Simulation summary

Calculations on neutral V_Ge (next to 1 C) in hexagonal SnGe2C (P-6m2, no. 187) (calculated in a cell of 32 atoms) with r²SCAN+D3(BJ) (remark: doubtful: the moment doesn't fit the electron count, so bands are partly filled on this k-mesh) yield a net magnetic moment of the simulation cell (spin only) of 0.834 μB and a highest spin moment of any atom of 0.471 μB.
Calculations on a vanadium atom occupying a silicon lattice site in monoclinic Si2CN4 (Pc, no. 7) (substituted fraction x = 1/8) with DFT (PBEsol) (remark: doubtful: it relaxed to a cell whose proportions differ from the given one's by over 8%) yield a net magnetic moment of the simulation cell (spin only) of 1 μB and a highest spin moment of any atom of 0.692 μB.
Calculations on Bi_Cd in orthorhombic RbCdZrF7 (Cmcm, no. 63) (substituted fraction x = 1/4) with r2SCAN meta-GGA yield a net magnetic moment of the simulation cell (spin only) of 1 μB.
With DFT (PBEsol), we obtain for Si substituting for Sb in Ti2FePtSb2 (Fdd2) (1 in 8) (remark: doubtful: the moment doesn't fit the electron count, so bands are partly filled on this k-mesh) a net magnetic moment of the simulation cell (spin only) of 0.821 μB and a highest spin moment of any atom of 0.335 μB.
With HLE17, we obtain for neutral V_Cl in a sheet of AlOCl (calculated in a cell of 24 atoms) a net magnetic moment of the simulation cell (spin only) of 1 μB and a highest spin moment of any atom of 0.291 μB.
Calculations on As_S (next to 2 Cd and 2 Zn) in orthorhombic CdZn3S2Se2 (Amm2, no. 38) (12.5% As-doped) with PBEsol+D3(BJ) (remark: doubtful) yield a net magnetic moment of the simulation cell (spin only) of 0.300 μB and a highest spin moment of any atom of 0.106 μB.
With r²SCAN+rVV10, we obtain for Ni_Zn (site 1 of 4) in monoclinic MgZn7O8 (C2/m, no. 12) (substituted fraction x = 1/21) a net magnetic moment of the simulation cell (spin only) of 2 μB and a highest spin moment of any atom of 1.655 μB.
With HSE06 hybrid DFT, we obtain for Ag_Cd (site 1 of 3) in monoclinic Cd3Zn2S4Te (C2, no. 5) (substituted fraction x = 1/9) (remark: doubtful: a missing or small moment may come from starting with too little spin, or none) a net magnetic moment of the simulation cell (spin only) of 0.000 μB and a highest spin moment of any atom of 0.000 μB.
Calculations on a neutral Se-on-Sb antisite (site 2 of 4) in Bi2Sb4Se4Te5 (P1) (30-atom cell) with B1WC (remark: doubtful) yield a net magnetic moment of the simulation cell (spin only) of 0.000 μB and a highest spin moment of any atom of 0.000 μB.
Calculations on N_O (5-fold site) in α-Na2UO4 (12.5% N-doped) with DFT (PBEsol) (remark: doubtful) yield a net magnetic moment of the simulation cell (spin only) of 0.250 μB and a highest spin moment of any atom of 0.077 μB.
With SOGGA, we obtain for neutral He_i in trigonal K2IrF6 (P-3m1, no. 164) (calculated in a cell of 27 atoms) a net magnetic moment of the simulation cell (spin only) of 3 μB and a highest spin moment of any atom of 0.715 μB.
With r2SCAN meta-GGA, we obtain for O substituting for Cl (site 1 of 2) in Rb2VF2Cl4 (C2/m) (1 in 16) a net magnetic moment of the simulation cell (spin only) of 3 μB and a highest spin moment of any atom of 0.799 μB.
Calculations on a neutral Al vacancy (site 2 of 2) in VAl4O7 (Cmcm) (48-atom cell) with mTASK yield a net magnetic moment of the simulation cell (spin only) of 9 μB and a highest spin moment of any atom of 2.817 μB.
With HSE06 hybrid DFT, we obtain for Fe_V (next to 4 C and 2 N) in tetragonal Ti4V2C3N3 (P4mm, no. 99) (substituted fraction x = 1/8) a net magnetic moment of the simulation cell (spin only) of 10.41 μB and a highest spin moment of any atom of 3.349 μB.
Calculations on a neutral Al vacancy in LiAlSe2 (Pna21) (32-atom cell) with DFT (PBEsol) yield a net magnetic moment of the simulation cell (spin only) of 1 μB and a highest spin moment of any atom of 0.256 μB.
With rVV10, we obtain for a neutral C vacancy (next to 2 C) in C3Se2Cl4 (P21/m) (36-atom cell) a net magnetic moment of the simulation cell (spin only) of 0.000 μB and a highest spin moment of any atom of 0.399 μB.
Calculations on N_O (6-fold site) in tetragonal Rb2LaNb2O7Cl (P4/mmm, no. 123) (7.14% N-doped) with r2SCAN meta-GGA yield a net magnetic moment of the simulation cell (spin only) of 1 μB.
Calculations on neutral V_S (site 3 of 4) in monoclinic TlCr5S8 (C2/m, no. 12) (calculated in a cell of 28 atoms) with r²SCAN+rVV10 (remark: not the ground state) yield a net magnetic moment of the simulation cell (spin only) of 32 μB and a highest spin moment of any atom of 3.268 μB.
Calculations on Te_Si (site 2 of 3) in open-framework Si (Si24) (substituted fraction x = 1/36) with DFT-LDA (remark: doubtful) yield a net magnetic moment of the simulation cell (spin only) of 0.000 μB.
Calculations on Ni_Li in rhombohedral Na2Li2SrP2 (R-3m, no. 166) (substituted fraction x = 1/14) with r2SCAN meta-GGA yield a net magnetic moment of the simulation cell (spin only) of 1 μB and a highest spin moment of any atom of 0.718 μB.
With vdW-DF-cx, we obtain for neutral V_As (site 1 of 2) in rhombohedral Al7P5As2 (R3m, no. 160) (calculated in a cell of 56 atoms) (remark: doubtful: the moment doesn't fit the electron count, so bands are partly filled on this k-mesh) a net magnetic moment of the simulation cell (spin only) of 0.778 μB and a highest spin moment of any atom of 0.046 μB.
Calculations on Si_As in monoclinic Co2AsO4Cl (P2_1/m, no. 11) (substituted fraction x = 1/4) with r²SCAN+rVV10 yield a net magnetic moment of the simulation cell (spin only) of 25 μB and a highest spin moment of any atom of 2.722 μB.
With PBEsol+SOC, we obtain for Al_Pb (site 1 of 2) in rhombohedral KNaPb2Br6 (R3, no. 146) (substituted fraction x = 1/6) (remark: doubtful: the moment doesn't fit the electron count, so bands are partly filled on this k-mesh) a net magnetic moment of the simulation cell (spin only) of 0.764 μB, a highest spin moment of any atom of 0.135 μB and a maximum on-site orbital magnetic moment (absolute value) of 0.019 μB.
With r²SCAN+rVV10, we obtain for N_O (site 1 of 3) in orthorhombic CaSeO4 (Cmce, no. 64) (substituted fraction x = 1/16) a net magnetic moment of the simulation cell (spin only) of 1 μB and a highest spin moment of any atom of 0.626 μB.